Computed values

crystal	case	method	remark	Δφbn (positive if EWF rises) [eV]
interstitial hydrogen in an a-Ta2O5 stack contacted on both sides by TiN(001) electrodes, with an O excess of 5.2 nm⁻²	depth in electrode 3.3 Å (from interface 1), sheet density 8.6×10¹³ cm⁻²	GGA-PBEsol	one site in one model; only its sign was checked against measurements	0.00
Nb-for-Hf substitution in a monoclinic HfO2(010) stack with Mo(110) electrodes on both sides	N = 9.4×10¹³ cm⁻², 2.4 Å from the electrode's outermost plane at interface 1, site with 1 Mo and 5 O bonds	LAK	one site in one model; includes another atom's leaving its site; only its sign was checked against measurements	0.06
Y in place of Hf in the a-HfO2 stack between TiN(001) electrodes	N = 8.6×10¹³ cm⁻², 2.4 Å from the electrode's outermost plane at interface 1, site with 1 N and 5 O bonds	LAK	one site in one model; another form of the defect shifts it differently; only its sign was checked against measurements	0.34